Computed values

Calculations on a Ga atom (bonded to 4 O at 1.84 to 1.88 Å) in low-density amorphous InGaZnO$_{4}$ (5.53 g/cm³) (undefected host, quenched structure no. 5) with DFT (r2SCAN) (remark: such values missed their lab check; a learned potential made the glass) yield a quadrupole coupling C_Q of ⁷¹Ga of 12.7 MHz and a field-gradient asymmetry η of 0.67.
Calculations on RuO4 adsorbed on a full inhibitor layer of 1,2,4-triazole (bound by triazole + OH* → C2H2N3* + H2O; 3.4 per nm²) on amorphous SiO$_{2}$ surface with an OH density of 4.1 nm⁻² (in-plane cell area 1.45 nm²) with transition-state theory on rev-vdW-DF2//r2SCAN+rVV10 (remark: not checked against measurements; one patch of a glass that a learned potential made; the slab has a lower form; with estimated vibrations) yield a Arrhenius activation energy of molecular desorption (250 °C) of 0.26 eV, a log10 of the rate constant of molecular desorption in s⁻¹ (150 °C) of 12.3 and a log10 of the rate constant of molecular desorption in s⁻¹ (250 °C) of 12.9.